DFT results

Calculations on LaSmRh4Si4 in Cmmm with hybrid DFT (HSE06) yield a calculated energy gap of 0.00 eV.

Calculations on Co3Hf2Sc2 in R-3m, #166 with r²SCAN+rVV10 yield a calculated energy gap of 0.00 eV.